Calculated properties

With RPBE on rescaled r2SCAN geometries, we obtain for (0001) cleavage through a layer of substitutional Rh on Ru sites in elemental ruthenium [P63/mmc] (Rh coverage 3.95 atoms nm⁻² or 1 per 4 primitive 1×1 cells, no net cell charge, cleavage through a 2.13 Å interlayer gap) (remark: the same calculation in r2SCAN missed its lab check) a change in the relaxed work of separation per Rh atom (its segregation energy from the crystal to the new surface, negative if it embrittles) of -0.35 eV and a relative change in the relaxed work of separation (from the pure crystal's) of -4.4 %.